Calculated properties

[r2SCAN+rVV10] a-Al2O3 (7.2 OH/nm²), inhibitor layer of CF3C2H4SH (bound by CF3C2H4SH + OH* → C3H4SF3* + H2O), in-plane cell area 1.11 nm², areal density of 0.9 molecules/nm² (remark: one patch of a glass that a learned potential made; the slab has a lower form): mean d(F-Al) of the bonds to the surface = 2.38 angstrom, mean d(S-Al) of the bonds to the surface = 2.42 angstrom, mean Bader (QTAIM) charge of a molecule's largest adsorbed fragment = -0.78 e, supercell dipole moment change from the uninhibited surface, positive when the positive end points to the vacuum = -0.19 e Å